First-principles data

When a neutral Mg-site vacancy (V_{Mg}) (site 3 of 3) in Mg₆CdZnO₈ (P4/mmm, No. 123) (periodic cell with 32 atoms) is calculated with DFT-PBEsol, the mean radial shift ⟨Δr⟩ of the defect's first neighbours (negative if inward) is 0.146 Å and the largest displacement of a host atom is 0.163 Å.

When a neutral As-on-Ga antisite defect (As_{Ga}) in GaAlAsSb (R3m, No. 160) (28-atom supercell, +0.8% in-plane biaxial strain, (0001)-oriented in the ordered crystal's frame) is calculated with DFT-PBE, the mean radial shift ⟨Δr⟩ of the defect's first neighbours (negative if inward) is 0.107 Å and the largest displacement of a host atom is 0.217 Å.

We ran DFT-r2SCAN on a neutral Ga-site vacancy (V_{Ga}) (next to 1 N) in Ga₂Al₂N₃Sb (Pm, No. 6) (periodic cell with 32 atoms) and found that its mean radial shift ⟨Δr⟩ of the defect's first neighbours (negative if inward) is 0.069 Å and its largest displacement of a host atom is 0.101 Å.

When a neutral Mg-on-Lu antisite defect (Mg_{Lu}) in MgLuIn₃Ga₃ (P4̄m2, No. 115) (periodic cell with 32 atoms) is calculated with DFT-PBEsol, the mean radial shift ⟨Δr⟩ of the defect's first neighbours (negative if inward) is -0.032 Å and the largest displacement of a host atom is 0.056 Å.

We ran DFT-PBE on a neutral As-site vacancy (V_{As}) (next to 2 Al and 2 In) in In₂AlAs₃ (I4̄m2, No. 119) (periodic cell with 30 atoms) and found that its mean radial shift ⟨Δr⟩ of the defect's first neighbours (negative if inward) is -0.058 Å and its largest displacement of a host atom is 0.583 Å.

We ran DFT-r2SCAN on a neutral As-site vacancy (V_{As}) (site 6 of 6) in InAl₅As₆ (P1, No. 1) (periodic cell with 24 atoms) and found that its mean radial shift ⟨Δr⟩ of the defect's first neighbours (negative if inward) is -0.114 Å and its largest displacement of a host atom is 0.689 Å.

We ran DFT-PBEsol on a neutral Si-on-Sn antisite defect (Si_{Sn}) in ordered Sn₀.₁₂₅Si₀.₈₇₅ (Pm, No. 6) (32-atom supercell, -1% in-plane biaxial strain, (001)-oriented (hexagonal parent {10-10})) and found that its mean radial shift ⟨Δr⟩ of the defect's first neighbours (negative if inward) is -0.177 Å and its largest displacement of a host atom is 0.179 Å.

When a neutral Ga-site vacancy (V_{Ga}) in ordered Ga₀.₂₅Al₀.₇₅N (P4̄3m, No. 215) (periodic cell with 32 atoms) is calculated with DFT-PBEsol, the mean radial shift ⟨Δr⟩ of the defect's first neighbours (negative if inward) is 0.162 Å and the largest displacement of a host atom is 0.162 Å.

When a neutral Te-on-Pd antisite (site 2 of 3) in PdTe (P42/m) (32-atom cell) is calculated with DFT-PBEsol, the mean radial shift ⟨Δr⟩ of the defect's first neighbours (negative if inward) is 0.321 Å and the largest displacement of a host atom is 0.323 Å.

When a neutral Zn-site vacancy (V_{Zn}) in MnZnSe₂ (R3m, No. 160) (periodic cell with 28 atoms) is calculated with DFT-PBEsol (remark: not the ground state), the mean radial shift ⟨Δr⟩ of the defect's first neighbours (negative if inward) is -0.062 Å and the largest displacement of a host atom is 0.107 Å.

We ran DFT-r2SCAN on a neutral Li-on-In antisite in chalcopyrite LiInTe2 (I-42d) (32-atom cell) and found that its mean radial shift ⟨Δr⟩ of the defect's first neighbours (negative if inward) is -0.032 Å and its largest displacement of a host atom is 0.076 Å.

We ran DFT-r2SCAN on a neutral Ba-site vacancy (V_{Ba}) in Ba₃N (P3̄1m, No. 162) (periodic cell with 24 atoms) and found that its mean radial shift ⟨Δr⟩ of the defect's first neighbours (negative if inward) is 0.357 Å and its largest displacement of a host atom is 0.365 Å.

When a neutral Se-site vacancy (V_{Se}) (site 1 of 4) in NbW₃Se₈ (Pmm2, No. 25) (periodic cell with 24 atoms) is calculated with r2SCAN+rVV10, the mean radial shift ⟨Δr⟩ of the defect's first neighbours (negative if inward) is -0.067 Å and the largest displacement of a host atom is 0.088 Å.

When a neutral Ga-site vacancy (V_{Ga}) (site 1 of 2) in γ-gallium selenide (R3m, No. 160) (periodic cell with 28 atoms) is calculated with PBE+D3(BJ), the mean radial shift ⟨Δr⟩ of the defect's first neighbours (negative if inward) is -0.360 Å and the largest displacement of a host atom is 1.222 Å.

When a neutral Ga-on-In antisite defect (Ga_{In}) (site 3 of 3) in ordered In₀.₆Ga₀.₄As (Cm, No. 8) (periodic cell with 30 atoms) is calculated with DFT-PBE, the mean radial shift ⟨Δr⟩ of the defect's first neighbours (negative if inward) is -0.137 Å and the largest displacement of a host atom is 0.141 Å.

When a neutral Al vacancy (site 2 of 2) in ScGaAl2O6 (R3) (40-atom cell) is calculated with DFT-PBE, the mean radial shift ⟨Δr⟩ of the defect's first neighbours (negative if inward) is 0.213 Å and the largest displacement of a host atom is 0.307 Å.